Computed values

Calculations on KPb$_4$Se$_5$ in No. 87 with DFT-r2SCAN yield a mass per unit volume of 7.12 g cm⁻³, an energy relative to competing phases of 39 meV/atom, a cohesive energy of 3.20 eV per atom and a total DOS at the Fermi energy of 0.57 per eV per atom. With DFT-r2SCAN, we obtain for In$_3$Ir$_2$ in No. 164 a cell volume per atom of 19.4 Å3/atom.